Computed values

According to PET-OMat-S (machine-learned potential), Zr(V)^{0} in VZr [Pm-3m] (32-atom cell, Zr-rich growth conditions) has a defect formation enthalpy ΔHf of 0.38 eV. According to PET-OMAD-S (machine-learned potential), Nb(Se)^{0} in a sheet of NbSe2 (niobium diselenide) (36-atom cell, Se-rich growth conditions) has a defect formation enthalpy ΔHf of 5.61 eV. According to PET-MAD-S 1.6 (machine-learned potential), a neutral C vacancy (3-fold site) in WSiC2 [R3m] (28-atom cell, from the pure elements) has a defect formation enthalpy ΔHf of 2.00 eV. At the SevenNet-0 (machine-learned potential) level, a neutral Si vacancy in CoNi3Si8 [Fmmm] (24-atom cell, from the pure elements) shows a defect formation enthalpy ΔHf of 0.57 eV. At the DFT (PBE) level, W(Mo)^{0} (site 1 of 3) in WMo3Se6Te2 [P3m1] (36-site supercell, all Δμ = 0 relative to the elemental phases) (remark: doubtful: it includes the strain energy of another functional's geometry) shows a defect formation enthalpy ΔHf of 0.59 eV. At the PET-OMat-S+D3(BJ) (machine-learned potential) level, Te(Sb)^{0} (next to 1 Se and 5 Te) in Bi2Sb2SeTe5 [P1] (30-site supercell, all Δμ = 0 relative to the elemental phases) shows a defect formation enthalpy ΔHf of 0.77 eV. According to DFT (PBEsol), V(Pt)^{0} in fluorite-type platinum dialuminide [Fm-3m] (48-atom cell, Al-rich growth conditions) has a defect formation enthalpy ΔHf of 0.94 eV. According to r2SCAN+rVV10, V(N)^{0} in r-boron nitride [R3m] (32-atom cell, B-rich growth conditions) (remark: doubtful: it includes the strain energy of another functional's geometry) has a defect formation enthalpy ΔHf of 5.51 eV. According to PW91, Hf(Ge)^{0} in HfTiGe2O8 [Immm] (36-site supercell, all Δμ = 0 relative to the elemental phases) (remark: doubtful: it includes the strain energy of another functional's geometry) has a defect formation enthalpy ΔHf of -5.09 eV. According to WC, V(O)^{0} (next to 2 Ti) in BaTiO3 (BTO) [Pm] (referenced to the elemental phases, 30 atoms per supercell, biaxial ε∥ = -1% in (001)) (remark: doubtful: it includes the strain energy of another functional's geometry) has a defect formation enthalpy ΔHf of 5.75 eV. At the MACE-MPA-0 (machine-learned potential) level, V(Ga)^{0} (next to 1 As and 3 P) in In3Ga2P2As3 [R3m] (30-site supercell, all Δμ = 0 relative to the elemental phases) shows a defect formation enthalpy ΔHf of 2.53 eV. At the MACE-MPA-0 (machine-learned potential) level, V(Li)^{0} (site 2 of 2) in Li2TaNbO6 [R3] (40-site supercell, all Δμ = 0 relative to the elemental phases) shows a defect formation enthalpy ΔHf of 4.08 eV. According to DFT (r2SCAN), a neutral O vacancy in WO3 [Pm-3m] (32-atom cell, O-rich) (remark: doubtful) has a defect formation enthalpy ΔHf of 3.84 eV. According to RPBE, H(i)^{0} in K4NaCl5 [I4/m] (30-site supercell, all Δμ = 0 relative to the elemental phases) (remark: doubtful: it includes the strain energy of another functional's geometry) has a defect formation enthalpy ΔHf of 2.61 eV. At the DFT (LDA) level, V(Al)^{0} in InAlSb2 [P3m1] (36-site supercell, all Δμ = 0 relative to the elemental phases) (remark: doubtful: it includes the strain energy of another functional's geometry) shows a defect formation enthalpy ΔHf of 2.43 eV. At the DFT (PBEsol) level, V(C)^{0} (next to 3 Si and 1 Ta) in TaSiC2 [P6_3mc] (32-site supercell, all Δμ = 0 relative to the elemental phases) shows a defect formation enthalpy ΔHf of 1.82 eV.